Relaxed structures from a DFT study of interstitial Cr in B4C (Cm)

They can include metastable forms and reference structures, such as a clean host or a free molecule. Learned potentials proposed many of the starting structures, and made any amorphous part.

A periodic cell (B96C24Cr, charge +2), relaxed in r2SCAN with forces of up to 0.32 eV/Å left:
121
Lattice="-4.8622 0 8.8409 -8.7521 -5.594 -0.0004 8.7521 -5.594 0.0004" pbc="T T T"
B 0.871 -9.739 0.502
B 0.875 -7.041 0.5
B 5.248 -6.958 0.52
B -3.44 -6.935 0.505
B 5.314 -4.253 0.504
B -3.502 -4.23 0.52
B 0.81 -4.194 0.474
B 0.809 -1.397 0.477
B -1.965 -9.285 1.335
B -1.964 -7.499 1.333
B 2.383 -6.528 1.348
B -6.37 -6.388 1.304
B 2.384 -4.798 1.303
B -6.372 -4.659 1.345
B -2.002 -3.699 1.339
B -2.003 -1.896 1.337
B -0.565 -10.257 1.424
B -4.807 -7.458 1.431
B 3.815 -7.488 1.429
B -0.563 -6.523 1.424
B -0.604 -4.712 1.422
B -4.938 -3.698 1.431
B 3.947 -3.728 1.432
Cr 2.149 -2.799 1.361
B -0.605 -0.879 1.424
B 0.94 -9.746 2.272
B 0.943 -7.034 2.271
B 5.324 -6.97 2.272
B -3.374 -6.943 2.275
B -3.426 -4.217 2.272
B 0.879 -4.216 2.296
B 5.378 -4.244 2.275
B 0.881 -1.374 2.296
B -2.521 -8.391 2.791
B -6.939 -5.555 2.799
B 1.814 -5.63 2.8
B -2.548 -2.796 2.787
B -4.302 -8.392 2.925
B -8.749 -5.564 2.907
B 0.001 -5.623 2.904
B -4.345 -2.797 2.907
C 1.08 -8.39 3.101
C -3.285 -5.587 3.099
C 5.463 -5.601 3.101
C 1.107 -2.795 3.082
B -0.269 -2.799 3.515
B -0.258 -8.389 3.591
B -4.628 -5.57 3.584
B 4.121 -5.619 3.589
C -1.6 -8.39 4.083
C -5.977 -5.588 4.068
C 2.772 -5.597 4.07
C -1.583 -2.796 4.077
B -6.79 -8.391 4.43
C -5.059 -8.39 4.388
C -9.451 -5.586 4.394
B -2.421 -5.592 4.419
C -0.696 -5.599 4.394
B -6.797 -2.798 4.415
C -5.07 -2.796 4.391
B -2.422 -0.004 4.419
B -1.555 -9.75 4.944
B -1.551 -7.033 4.942
B 2.82 -6.956 4.94
B -5.926 -6.946 4.933
B -5.928 -4.231 4.939
B -1.547 -4.159 4.938
B 2.829 -4.24 4.932
B -1.544 -1.436 4.938
B -4.415 -7.49 5.749
B -2.996 -10.279 5.843
B -4.416 -9.295 5.751
B -7.375 -7.479 5.841
B 1.378 -7.484 5.847
B -8.793 -6.489 5.756
B -2.995 -6.504 5.843
B -0.043 -6.5 5.763
B -8.796 -4.692 5.76
B -2.996 -4.683 5.845
B -0.039 -4.702 5.755
B -7.374 -3.705 5.847
B -4.42 -3.7 5.756
B 1.378 -3.708 5.843
B -4.421 -1.895 5.752
B -2.996 -0.912 5.848
B -1.48 -9.761 6.688
B -5.853 -6.97 6.676
B -1.479 -7.021 6.687
B 2.893 -6.963 6.685
B -5.858 -4.224 6.685
B -1.478 -4.178 6.686
B 2.9 -4.219 6.675
B -1.476 -1.419 6.686
B -4.976 -8.391 7.193
B -9.362 -5.59 7.208
B -0.609 -5.597 7.208
B -4.999 -2.796 7.191
B -6.762 -8.392 7.304
B -11.16 -5.583 7.309
B -2.408 -5.606 7.308
B -6.785 -2.797 7.322
C -1.347 -8.391 7.512
C -5.734 -5.601 7.499
C 3.018 -5.587 7.501
C -1.314 -2.799 7.507
B -2.689 -2.786 7.885
B -2.694 -8.391 7.965
B -7.08 -5.573 7.961
B 1.671 -5.614 7.961
C -4.031 -8.391 8.485
C -8.408 -5.582 8.493
C 0.344 -5.604 8.493
C -4.022 -2.793 8.485
B -4.903 -11.155 8.832
B -9.176 -8.393 8.814
C -7.464 -8.39 8.799
C -11.9 -5.552 8.786
B -4.898 -5.626 8.828
C -3.148 -5.634 8.783
B -9.237 -2.798 8.832
C -7.505 -2.796 8.811

A periodic cell (B96C24Cr, charge +1, net moment 1 μB), relaxed in r2SCAN with forces of up to 0.38 eV/Å left:
121
Lattice="-4.8622 0 8.8409 -8.7521 -5.594 -0.0004 8.7521 -5.594 0.0004" pbc="T T T"
B -4.37 -8.38 0.009
B 0.005 -5.598 0.008
B 0.871 -9.749 0.515
B 0.878 -7.031 0.527
B -3.505 -6.942 0.535
B 5.276 -6.938 0.468
B -3.515 -4.229 0.483
B 0.876 -4.152 0.533
B 5.259 -4.22 0.525
B 0.882 -1.423 0.532
B -1.994 -9.28 1.345
B 3.807 -7.431 1.323
B 2.38 -6.476 1.335
B -6.377 -4.694 1.331
B -1.995 -3.692 1.313
B -1.986 -1.876 1.302
B -0.578 -10.274 1.414
B -4.946 -7.469 1.441
B -1.993 -7.48 1.352
B -6.368 -6.491 1.355
B -0.565 -6.498 1.439
B -0.57 -4.684 1.431
B 2.384 -4.679 1.351
B -4.96 -3.694 1.36
B 3.81 -3.693 1.434
B -0.569 -0.897 1.415
B 5.334 -6.921 2.201
B -3.439 -4.217 2.209
B 0.935 -9.765 2.261
B 0.954 -7.015 2.272
B -3.43 -6.949 2.287
B 0.938 -4.165 2.28
B 5.319 -4.202 2.274
B 0.933 -1.417 2.273
B -2.553 -2.758 2.716
B -4.481 -2.658 2.745
B -2.559 -8.378 2.794
B -6.949 -5.592 2.791
B 1.825 -5.584 2.792
B -4.356 -8.371 2.907
B -8.74 -5.594 2.884
B 0.032 -5.597 2.903
C 1.047 -8.391 3.083
C -3.325 -5.564 3.119
C 5.44 -5.591 3.081
C 1.044 -2.789 3.114
B -0.292 -8.414 3.551
B 4.099 -5.561 3.572
B -0.309 -2.843 3.564
B -4.668 -5.383 3.706
C -1.614 -8.409 4.084
C -6.045 -5.619 4.082
C 2.762 -5.558 4.085
C -1.654 -2.815 4.087
C -5.199 -2.598 4.161
B -6.814 -8.386 4.426
C -5.077 -8.38 4.392
B 1.921 -8.384 4.397
C -9.448 -5.605 4.378
B -2.393 -5.644 4.439
C -0.68 -5.609 4.4
Cr -3.643 -3.694 4.402
B -2.437 -0.012 4.404
B -1.558 -9.772 4.934
B -5.942 -6.952 4.943
B 2.787 -6.926 4.917
B -5.853 -4.256 4.926
B 2.824 -4.213 4.944
B -1.543 -1.429 4.939
B -1.528 -7.073 4.953
B -1.502 -4.201 4.993
B -8.787 -4.715 5.744
B -4.39 -1.978 5.716
B -3.003 -10.29 5.841
B -4.419 -9.29 5.76
B -4.423 -7.496 5.76
B 1.394 -7.49 5.84
B -8.792 -6.51 5.763
B -0.024 -6.514 5.771
B -0.002 -4.711 5.779
B -7.348 -3.721 5.828
B -3.001 -0.921 5.843
B -7.374 -7.493 5.863
B -2.962 -6.562 5.87
B 1.394 -3.707 5.863
B -2.907 -4.798 6.003
B -4.395 -3.861 6.092
B -1.479 -9.784 6.673
B -5.86 -6.978 6.695
B -1.452 -7.047 6.697
B -1.413 -4.194 6.737
B 2.909 -4.223 6.69
B -5.81 -1.388 6.661
B -1.485 -1.436 6.687
B -5.906 -4.239 6.758
B -4.977 -8.392 7.212
B -9.366 -5.606 7.199
B -0.558 -5.612 7.22
B -6.774 -8.398 7.334
B -11.162 -5.602 7.316
B -6.783 -2.799 7.319
B -5.018 -2.811 7.28
B -2.354 -5.636 7.384
C -1.347 -8.416 7.491
C -5.744 -5.628 7.55
C 3.061 -5.616 7.485
C -1.353 -2.807 7.526
B -2.689 -8.408 7.982
B -7.087 -5.628 8.007
B 1.722 -5.576 7.966
B -2.69 -2.78 8.029
C -4.024 -8.385 8.499
C -8.43 -5.594 8.493
C 0.39 -5.571 8.489
C -4.034 -2.784 8.527
C -7.501 -8.382 8.822
B -0.476 -8.385 8.79
B -13.606 -5.593 8.826
C -11.879 -5.593 8.811
C -3.123 -5.591 8.831
C -7.503 -2.784 8.785

A periodic cell (B96C24Cr, charge +3, net moment 3 μB), relaxed in r2SCAN with forces of up to 0.40 eV/Å left:
121
Lattice="-4.8622 0 8.8409 -8.7521 -5.594 -0.0004 8.7521 -5.594 0.0004" pbc="T T T"
B 0.875 -9.748 0.507
B -3.505 -6.96 0.503
B 0.881 -7.04 0.502
B 5.2 -6.924 0.504
B -3.548 -4.261 0.502
B 0.905 -4.168 0.496
B 5.251 -4.227 0.502
B 0.903 -1.431 0.502
B -1.994 -9.291 1.32
B -1.994 -7.496 1.316
B -6.343 -6.486 1.325
B 2.377 -6.506 1.321
B -6.376 -4.69 1.322
B 2.413 -4.71 1.317
B -2.096 -3.716 1.287
B -2.095 -1.875 1.289
B -0.57 -10.264 1.415
B -4.938 -7.484 1.417
B 3.784 -7.487 1.425
B -0.569 -6.522 1.411
B -0.546 -4.748 1.405
B -4.968 -3.701 1.427
B 3.815 -3.705 1.418
B -0.551 -0.85 1.414
B -3.424 -6.971 2.248
B 5.33 -4.218 2.249
B 0.947 -9.752 2.261
B -7.727 -6.983 2.287
B 0.948 -7.036 2.257
B 5.277 -6.955 2.275
B -3.472 -4.232 2.272
B 1.026 -4.214 2.277
Cr -0.547 -2.8 2.282
B -2.542 -8.391 2.767
B -6.913 -5.568 2.791
B 1.839 -5.625 2.786
B -2.609 -2.795 2.842
B -4.328 -8.391 2.884
B -8.718 -5.567 2.908
B 0.034 -5.63 2.9
B -4.39 -2.797 2.91
C 1.077 -8.392 3.081
C -3.301 -5.602 3.075
C 5.451 -5.587 3.079
C 1.14 -2.809 3.165
B -0.266 -8.394 3.567
B -4.64 -5.596 3.559
B 4.111 -5.588 3.561
C -1.607 -8.391 4.064
C -5.975 -5.582 4.076
C 2.774 -5.601 4.074
C -1.526 -2.795 4.1
B -6.691 -8.388 4.404
C -5.013 -8.387 4.39
B 1.94 -8.391 4.406
C -9.459 -5.572 4.376
B -2.444 -5.607 4.394
C -0.709 -5.62 4.367
B 6.309 -5.585 4.399
B 0.072 -2.859 4.426
C -5.086 -2.795 4.395
B -1.565 -9.745 4.928
B -1.561 -7.038 4.923
B 2.816 -6.958 4.937
B -5.909 -6.928 4.931
B 2.843 -4.255 4.93
B -5.936 -4.227 4.938
B -1.589 -4.175 4.926
B -1.574 -1.415 4.928
B -8.832 -6.487 5.714
B -0.043 -6.5 5.737
B -8.799 -4.684 5.744
B -0.09 -4.692 5.692
B -3.004 -10.282 5.84
B -4.422 -9.3 5.754
B -7.381 -7.486 5.806
B -4.42 -7.486 5.755
B 1.372 -7.48 5.832
B -3.001 -6.5 5.84
B -3.02 -4.687 5.839
B -7.383 -3.702 5.836
B -4.434 -3.697 5.761
B 1.374 -3.681 5.802
B -4.432 -1.898 5.759
B -3.015 -0.907 5.84
B -1.483 -9.764 6.676
B -5.862 -6.957 6.687
B -1.474 -7.013 6.671
B 2.882 -6.969 6.684
B -5.87 -4.215 6.684
B -1.504 -4.17 6.679
B 2.888 -4.231 6.685
B -1.5 -1.419 6.679
B -5.009 -8.392 7.202
B -9.362 -5.6 7.193
B -0.604 -5.579 7.187
B -4.995 -2.795 7.207
B -6.804 -8.39 7.309
B -11.156 -5.593 7.306
B -2.402 -5.594 7.302
B -6.798 -2.795 7.302
C -1.37 -8.385 7.496
C -5.74 -5.59 7.505
C 3.014 -5.595 7.507
C -1.351 -2.796 7.489
B -2.718 -8.392 7.967
B -7.085 -5.591 7.979
B 1.67 -5.598 7.984
B -2.696 -2.793 7.964
C -4.055 -8.394 8.481
C -8.426 -5.603 8.481
C 0.327 -5.581 8.479
C -4.033 -2.797 8.494
B -4.848 -11.18 8.811
C -7.515 -8.389 8.79
B -0.509 -8.391 8.813
C -11.87 -5.584 8.797
B -4.847 -5.607 8.808
C -3.115 -5.607 8.792
C -7.56 -2.797 8.77
B -0.493 -2.797 8.821

A periodic cell (B96C24Cr, charge +5, net moment 3 μB), relaxed in r2SCAN with forces of up to 0.31 eV/Å left:
121
Lattice="-4.8622 0 8.8409 -8.7521 -5.594 -0.0004 8.7521 -5.594 0.0004" pbc="T T T"
B 0.868 -9.745 0.506
B -3.508 -6.962 0.502
B 0.871 -7.04 0.504
B 5.198 -6.922 0.502
B -3.549 -4.263 0.5
B 0.913 -4.175 0.492
B 5.247 -4.227 0.502
B 0.912 -1.425 0.496
B -2 -9.292 1.321
B -2 -7.496 1.317
B -6.336 -6.474 1.314
B 2.374 -6.509 1.324
B -6.376 -4.685 1.323
B 2.416 -4.717 1.312
B -2.092 -3.717 1.294
B -2.095 -1.876 1.294
B -0.576 -10.261 1.425
B -4.943 -7.486 1.415
B 3.788 -7.488 1.431
B -0.578 -6.521 1.424
B -0.54 -4.743 1.422
B -4.963 -3.7 1.431
B 3.81 -3.704 1.418
B -0.546 -0.848 1.425
B -3.429 -6.972 2.247
B 5.324 -4.217 2.248
B 0.949 -9.746 2.26
B -7.712 -6.985 2.284
B 0.947 -7.039 2.257
B 5.283 -6.951 2.274
B -3.465 -4.237 2.272
B 1.027 -4.211 2.281
Cr -0.536 -2.791 2.26
B -2.549 -8.391 2.768
B -6.91 -5.564 2.792
B 1.84 -5.627 2.79
B -2.592 -2.797 2.831
B -4.333 -8.392 2.883
B -8.72 -5.558 2.918
B 0.033 -5.637 2.914
B -4.386 -2.8 2.91
C 1.072 -8.393 3.086
C -3.297 -5.605 3.071
C 5.451 -5.585 3.075
C 1.14 -2.807 3.142
B -4.64 -5.607 3.547
B 4.107 -5.581 3.548
B -0.277 -8.389 3.558
C -1.617 -8.391 4.061
C -5.974 -5.587 4.074
C 2.773 -5.6 4.073
C -1.49 -2.796 4.087
B -6.689 -8.391 4.391
C -5.014 -8.389 4.385
B 1.937 -8.394 4.398
C -9.465 -5.57 4.372
B -2.449 -5.609 4.388
C -0.712 -5.616 4.368
B 6.302 -5.58 4.39
C -5.089 -2.798 4.386
B 0.122 -2.826 4.465
B -1.568 -9.737 4.924
B -1.56 -7.043 4.921
B -5.908 -6.929 4.927
B 2.817 -6.947 4.932
B 2.842 -4.259 4.927
B -5.932 -4.241 4.932
B -1.581 -4.18 4.913
B -1.575 -1.414 4.912
B -8.835 -6.483 5.707
B -0.054 -6.486 5.737
B -8.814 -4.698 5.737
B -0.089 -4.701 5.697
B -3.007 -10.283 5.841
B -4.428 -9.296 5.75
B -7.385 -7.495 5.798
B -4.423 -7.493 5.751
B 1.381 -7.499 5.845
B -3.004 -6.496 5.842
B -3.006 -4.702 5.837
B -7.367 -3.686 5.847
B -4.442 -3.686 5.757
B 1.37 -3.683 5.799
B -4.443 -1.921 5.753
B -3.006 -0.888 5.841
B -1.486 -9.757 6.679
B -5.864 -6.957 6.686
B -1.474 -7.02 6.677
B 2.883 -6.961 6.694
B -5.868 -4.227 6.692
B -1.504 -4.166 6.678
B 2.886 -4.231 6.685
B -1.501 -1.426 6.678
B -5.015 -8.392 7.204
B -9.36 -5.601 7.199
B -0.604 -5.58 7.195
B -4.994 -2.798 7.221
B -6.809 -8.39 7.311
B -11.158 -5.595 7.31
B -2.402 -5.592 7.308
B -6.792 -2.797 7.317
C -1.374 -8.387 7.501
C -5.741 -5.594 7.507
C 3.014 -5.594 7.506
C -1.352 -2.796 7.485
B -2.725 -8.389 7.97
B -7.086 -5.607 7.982
B 1.669 -5.581 7.984
B -2.693 -2.797 7.981
C -4.066 -8.393 8.483
C -8.427 -5.606 8.482
C 0.327 -5.581 8.483
C -4.036 -2.798 8.503
B -4.85 -11.177 8.807
C -7.518 -8.39 8.79
B -0.511 -8.391 8.815
C -11.87 -5.586 8.798
B -4.851 -5.607 8.808
C -3.116 -5.603 8.794
C -7.559 -2.796 8.77
B -0.494 -2.799 8.818

A periodic cell (B96C24Cr, charge +2, net moment 4 μB), relaxed in r2SCAN with forces of up to 0.42 eV/Å left:
121
Lattice="-4.8622 0 8.8409 -8.7521 -5.594 -0.0004 8.7521 -5.594 0.0004" pbc="T T T"
B 0.867 -9.759 0.518
B -3.502 -6.95 0.52
B 0.814 -7.048 0.514
B 5.261 -6.965 0.524
B -3.498 -4.247 0.521
B 5.266 -4.23 0.524
B 0.812 -4.147 0.515
B 0.869 -1.437 0.516
B -1.976 -9.282 1.337
B -2.004 -7.483 1.342
B 2.298 -6.561 1.279
B -6.374 -6.496 1.332
B -6.373 -4.702 1.331
B 2.299 -4.638 1.277
B -2.004 -3.716 1.343
B -1.978 -1.916 1.336
B -0.568 -10.283 1.43
B 3.782 -7.554 1.397
B -4.946 -7.465 1.425
B -0.598 -6.502 1.438
B -0.597 -4.693 1.436
B -4.945 -3.73 1.427
B 3.784 -3.643 1.399
B -0.569 -0.912 1.431
B -3.345 -9.791 2.305
B 0.947 -9.771 2.264
B -3.434 -6.958 2.273
B 0.904 -7.031 2.28
Cr 3.796 -5.598 2.3
B -3.433 -4.238 2.272
B 0.902 -4.164 2.281
B -3.348 -1.405 2.307
B 0.948 -1.425 2.261
B -2.548 -8.366 2.799
B -6.925 -5.598 2.78
B 1.774 -5.598 2.847
B -2.549 -2.829 2.799
B -4.352 -8.376 2.906
B -8.711 -5.599 2.898
B 0.001 -5.598 2.922
B -4.353 -2.823 2.908
C 1.069 -8.403 3.092
C -3.299 -5.598 3.098
C 1.069 -2.793 3.092
C 5.535 -5.597 3.16
B -0.272 -8.394 3.566
B -4.643 -5.597 3.574
B -0.273 -2.8 3.567
C -1.606 -8.383 4.087
C -5.985 -5.597 4.075
C 2.844 -5.597 4.139
C -1.607 -2.809 4.087
C -5.091 -8.372 4.383
B 1.93 -8.402 4.413
B -11.075 -5.597 4.415
C -9.394 -5.595 4.406
B -2.435 -5.599 4.419
C -0.706 -5.596 4.409
B 4.445 -5.59 4.364
C -5.089 -2.818 4.386
B 1.93 -2.794 4.412
B -1.537 -9.732 4.946
B -5.945 -6.952 4.938
B -5.94 -4.241 4.936
B -1.536 -1.462 4.945
B -1.559 -7.029 4.952
B 2.785 -6.974 4.954
B -1.562 -4.165 4.952
B 2.788 -4.221 4.954
B -4.461 -9.288 5.723
B -4.461 -1.909 5.723
B -3.007 -10.291 5.815
B -4.426 -7.486 5.752
B -8.802 -6.505 5.769
B -3.007 -6.505 5.848
B -0.06 -6.498 5.78
B -8.801 -4.691 5.77
B -3.007 -4.69 5.845
B -0.06 -4.698 5.777
B -4.425 -3.71 5.755
B -3.007 -0.899 5.816
B -7.383 -7.488 5.854
B 1.354 -7.491 5.858
B -7.381 -3.707 5.855
B 1.356 -3.703 5.862
B -1.491 -9.758 6.699
B -5.861 -6.971 6.687
B -1.498 -7.018 6.7
B 2.873 -6.976 6.698
B -5.859 -4.223 6.685
B -1.5 -4.176 6.699
B 2.874 -4.217 6.698
B -1.492 -1.436 6.697
B -4.984 -8.398 7.204
B -9.389 -5.596 7.214
B -0.625 -5.596 7.224
B -4.983 -2.794 7.203
B -6.78 -8.39 7.323
B -11.185 -5.598 7.317
B -2.431 -5.597 7.318
B -6.782 -2.804 7.321
C -1.366 -8.397 7.521
C -5.756 -5.596 7.508
C 3.017 -5.597 7.507
C -1.367 -2.798 7.519
B -2.704 -8.381 8.017
B -7.101 -5.596 7.981
B 1.673 -5.598 7.984
B -2.704 -2.814 8.019
C -4.054 -8.399 8.496
C -8.437 -5.596 8.495
C 0.337 -5.596 8.51
C -4.054 -2.795 8.496
B -9.223 -8.385 8.823
C -7.496 -8.38 8.811
C -11.895 -5.597 8.803
B -4.902 -5.599 8.832
C -3.192 -5.597 8.786
B 3.879 -5.598 8.836
B -9.222 -2.814 8.824
C -7.494 -2.814 8.812

A periodic cell (B96C24Cr, charge +2, net moment 4 μB), relaxed in r2SCAN with forces of up to 0.46 eV/Å left:
121
Lattice="-4.8622 0 8.8409 -8.7521 -5.594 -0.0004 8.7521 -5.594 0.0004" pbc="T T T"
B 0.878 -9.746 0.508
B -3.504 -6.957 0.504
B 0.882 -7.041 0.505
B 5.191 -6.94 0.502
B -3.558 -4.247 0.501
B 0.893 -4.166 0.509
B 5.251 -4.23 0.504
B 0.893 -1.431 0.513
B -1.992 -9.291 1.321
B -1.992 -7.496 1.317
B -6.348 -6.484 1.326
B 2.378 -6.511 1.329
B -6.375 -4.684 1.328
B 2.406 -4.711 1.321
B -2.073 -3.759 1.264
B -2.074 -1.837 1.263
B -0.565 -10.26 1.414
B -4.939 -7.483 1.416
B 3.783 -7.486 1.425
B -0.564 -6.523 1.413
B -0.588 -4.751 1.383
B -4.969 -3.702 1.425
B 3.813 -3.706 1.417
B -0.589 -0.843 1.387
B -3.424 -6.971 2.249
B 5.329 -4.219 2.25
B 0.947 -9.753 2.26
B -7.716 -6.994 2.296
B 0.948 -7.033 2.257
B 5.283 -6.958 2.268
B -3.467 -4.23 2.266
B 1.035 -4.2 2.29
Cr -0.576 -2.795 2.284
B -2.545 -8.391 2.767
B -6.92 -5.567 2.787
B 1.833 -5.625 2.783
B -2.596 -2.796 2.833
B -4.331 -8.391 2.885
B -8.723 -5.577 2.897
B 0.029 -5.617 2.891
B -4.37 -2.798 2.909
C 1.081 -8.392 3.085
C -3.302 -5.602 3.076
C 5.45 -5.587 3.079
C 1.164 -2.806 3.147
B -0.263 -8.394 3.562
B -4.643 -5.593 3.552
B 4.108 -5.592 3.554
C -1.605 -8.391 4.062
C -5.976 -5.582 4.074
C 2.774 -5.601 4.073
C -1.528 -2.796 4.126
B 0.074 -2.844 4.35
B -6.694 -8.388 4.402
C -5.013 -8.388 4.393
B 1.945 -8.392 4.406
C -9.461 -5.577 4.374
B -2.444 -5.602 4.398
C -0.71 -5.614 4.368
B 6.309 -5.59 4.402
C -5.079 -2.796 4.395
B -1.565 -9.748 4.925
B -1.561 -7.036 4.921
B 2.819 -6.959 4.938
B -5.907 -6.93 4.933
B 2.843 -4.255 4.932
B -5.932 -4.228 4.938
B -1.593 -4.172 4.941
B -1.58 -1.42 4.942
B -8.829 -6.484 5.718
B -0.044 -6.503 5.737
B -8.799 -4.685 5.741
B -0.085 -4.7 5.701
B -3.003 -10.281 5.84
B -4.422 -9.3 5.757
B -7.379 -7.484 5.804
B -4.42 -7.486 5.758
B 1.374 -7.482 5.832
B -3 -6.502 5.841
B -3.019 -4.692 5.847
B -7.38 -3.703 5.835
B -4.432 -3.698 5.764
B 1.374 -3.686 5.8
B -4.431 -1.898 5.762
B -3.015 -0.904 5.849
B -1.483 -9.762 6.673
B -5.862 -6.958 6.685
B -1.476 -7.017 6.67
B 2.882 -6.969 6.686
B -5.87 -4.217 6.685
B -1.5 -4.176 6.686
B 2.887 -4.229 6.684
B -1.497 -1.415 6.686
B -5.008 -8.391 7.202
B -9.357 -5.595 7.192
B -0.601 -5.587 7.188
B -4.995 -2.796 7.209
B -6.805 -8.39 7.304
B -11.153 -5.588 7.31
B -2.4 -5.6 7.307
B -6.802 -2.796 7.304
C -1.374 -8.387 7.495
C -5.737 -5.596 7.506
C 3.014 -5.591 7.506
C -1.354 -2.797 7.493
B -2.72 -8.391 7.968
B -7.076 -5.581 8.002
B 1.677 -5.608 8.004
B -2.698 -2.794 7.971
C -4.056 -8.392 8.482
C -8.425 -5.598 8.483
C 0.327 -5.588 8.482
C -4.034 -2.796 8.496
B -4.843 -11.179 8.81
C -7.514 -8.39 8.79
B -0.522 -8.391 8.821
C -11.868 -5.582 8.8
B -4.841 -5.606 8.809
C -3.113 -5.607 8.797
C -7.564 -2.796 8.771
B -0.491 -2.798 8.822

A periodic cell (B96C24Cr, charge -3, net moment 1 μB), relaxed in r2SCAN with forces of up to 0.17 eV/Å left:
121
Lattice="-4.8622 0 8.8409 -8.7521 -5.594 -0.0004 8.7521 -5.594 0.0004" pbc="T T T"
B -8.727 -5.583 0.006
B 0.022 -5.61 0.013
B 5.301 -6.947 0.44
B 0.887 -9.745 0.534
B -3.539 -6.977 0.515
B 0.902 -7.033 0.529
B -3.502 -4.243 0.501
B 5.216 -4.228 0.519
B 0.86 -4.146 0.547
B 0.906 -1.421 0.559
B -2.026 -7.507 1.343
B 3.844 -7.443 1.308
B 2.405 -6.476 1.344
B -1.978 -3.71 1.293
B -1.945 -1.899 1.278
B -0.577 -10.264 1.428
B -2.036 -9.306 1.355
B -4.971 -7.486 1.442
B -6.361 -6.48 1.375
B -0.564 -6.528 1.432
B -6.359 -4.684 1.354
B -0.568 -4.715 1.426
B 2.375 -4.689 1.361
B -4.945 -3.673 1.363
B 3.778 -3.708 1.444
B -0.548 -0.888 1.423
B 5.402 -6.917 2.138
B -3.414 -4.244 2.213
B 0.949 -9.754 2.286
B -7.811 -6.999 2.29
B -3.47 -6.967 2.28
B 0.966 -7.021 2.279
B 5.264 -4.257 2.304
B 0.931 -4.177 2.284
B -2.538 -2.771 2.7
B -4.37 -2.652 2.72
B -2.58 -8.404 2.783
B -6.932 -5.591 2.825
B 1.831 -5.581 2.813
B -4.371 -8.396 2.908
B -8.734 -5.581 2.892
B 0.028 -5.617 2.893
C 1.112 -8.383 3.122
C -3.384 -5.602 3.09
C 5.35 -5.647 3.092
C 1.038 -2.792 3.121
B -0.23 -8.373 3.606
B -0.307 -2.797 3.616
B 4.006 -6.142 3.687
B -4.698 -5.225 3.8
C -1.597 -8.394 4.06
C -6.062 -5.678 4.129
C 2.712 -5.504 4.127
C -1.651 -2.777 4.085
C -4.992 -2.123 4.109
Cr -3.636 -3.672 4.35
C -5.076 -8.384 4.404
C -9.455 -5.593 4.373
B -2.443 -5.614 4.384
C -0.686 -5.621 4.372
B 6.273 -5.605 4.389
B -6.619 -2.759 4.365
B 1.931 -2.797 4.441
B -1.547 -9.767 4.915
B -5.949 -6.979 4.95
B -1.571 -7.034 4.929
B 2.834 -4.195 4.93
B -1.554 -1.406 4.94
B 2.691 -6.81 4.994
B -5.794 -4.328 4.957
B -1.559 -4.174 4.955
B -0.028 -6.533 5.742
B -8.753 -4.714 5.722
B -0.008 -4.73 5.742
B -4.343 -1.955 5.717
B -2.991 -10.27 5.84
B -4.419 -9.28 5.763
B -4.428 -7.488 5.775
B -8.8 -6.517 5.766
B -7.256 -3.736 5.793
B -7.377 -7.501 5.872
B 1.38 -7.52 5.854
B -2.981 -6.522 5.88
B 1.393 -3.715 5.861
B -2.993 -0.88 5.873
B -2.931 -4.714 6.038
B -4.228 -3.682 6.225
B -5.868 -6.98 6.709
B -1.457 -7.046 6.676
B 2.915 -6.956 6.693
B -10.206 -4.189 6.657
B -1.363 -4.206 6.695
B 2.907 -4.214 6.694
B -1.498 -1.453 6.691
B -5.843 -4.227 6.754
B -4.985 -8.391 7.221
B -9.351 -5.613 7.191
B -0.55 -5.627 7.188
B -6.795 -8.403 7.337
B -11.14 -5.595 7.321
B -6.787 -2.795 7.305
B -2.327 -5.644 7.357
B -5.035 -2.766 7.357
C -1.325 -8.418 7.471
C 3.067 -5.579 7.522
C -1.503 -2.845 7.491
C -5.729 -5.629 7.563
B -3.036 -3.064 7.636
B 1.716 -5.601 7.948
B -2.668 -8.4 7.958
B -7.073 -5.575 8.001
C -4.001 -8.388 8.495
C -8.422 -5.606 8.488
C 0.385 -5.575 8.467
C -4.092 -2.756 8.626
C -7.558 -8.401 8.809
B -0.461 -8.395 8.779
C -11.861 -5.592 8.828
C -3.101 -5.586 8.83
C -7.492 -2.795 8.759
B -0.619 -2.805 8.831
